Simulation summary

## monoclinic HfO2 in P21/c, Ba on Hf's site next to Ti on Hf's site, charge -1, spin 1/2, about C1 symmetry, nucleus: Hf with 7 O at 1.98 to 2.31 Å, 2.23 Å from the atom with the most spin
HSE results
remark: this charge is never the stable one
site spin magnetisation (Voronoi-cell integration): -0.013 electrons
p contribution to the site's PAW-sphere spin magnetisation: -0.001 electrons
atomic d spin population ρd (PAW sphere): -0.012 electrons

## ordered Hf0.5Zr0.5O2 in Pc, strontium-strontium pair (Sr_Hf–Sr_Hf), polar orthorhombic phase, Hf and Zr in alternate (001) planes, charge -2, atom: Sr with 8 O at 2.23 to 2.73 Å, part of the defect
r2SCAN ΔSCF results
remark: such values missed their lab check, which had only other elements
ΔEB(Sr 3d) relative to Sr_Hf (q = -2): 0.08 eV
Sr 3d initial-state CLS vs. Sr_Hf (q = -2): 0.09 eV
final-state contribution to the Sr 3d core-level shift relative to Sr on the Hf site in charge state -2: -0.01 eV

## Y,W co-doped antipolar orthorhombic Pbca HfO2 with 12.5% Y and 6.25% W on the cation sites, cell and ions relaxed to zero stress, single Hf26Y4W2O64 SQS cell
GGA-PBEsol results
remark: not checked against measurements
ΔE relative to the polar Pca2_1 phase: -8.4 meV per formula unit

## reaction SiH2I2* → SiH2I* + I* on Si-terminated PtSi(011) (axes b < a < c) precovered with 6.3 I per nm², slab cell with a surface area of 1.58 nm²
r2SCAN+rVV10//rev-vdW-DF2 results
remark: the same calculation in rev-vdW-DF2 missed its lab check on clean surfaces' barriers; the barrier may be too high, as the path starts above the reactants' lowest state; the layer rearranges into a higher form than its reference, and a lower one may exist; it binds differently on the clean surface
transition-state destabilization relative to the clean surface, both energies referenced to the gas (positive = less stable): 1.86 eV